Computed values

| Formula | Symmetry | System | Functional | Remark | Result |
|---|---|---|---|---|---|
| CoSO4 | #63 | at 3 GPa | DFT (PBE) | - | longest distance from O to its first shell of neighbours 1.514 Å; change in volume -4.204 % |
| In5BN6 | #157 | - | GFN1-xTB (tight binding) | - | volume 15.0 Å³/atom |
| FeNiAsBr | #156 | - | MACE-MPA-0 (machine-learned potential) | without LO-TO splitting | highest zone-center phonon frequency 214 cm-1 |
| Sr2ScTaO6 | #15 | +1.5% biaxial strain in the (001) plane, other dimensions held | DFT (PBEsol) | - | lowest optical phonon at the zone centre (negative if imaginary) -57.35 cm⁻¹ |
| CoRuGeSi | #4 | - | PET-OMat-S (machine-learned potential) | - | volume 12.9 Å³/atom |
| Hf2ZrSe6 | #162 | - | r²SCAN+rVV10 | - | calculated band gap 0.74 eV |
| H4MnO2Br2 | #12 | - | HSE06 hybrid DFT | not the ground state | largest spin moment on one atom 4.585 μB |
| Cd2Zn2S3Se | #156 | - | r2SCAN meta-GGA | - | mean electron effective mass 0.16 m_e |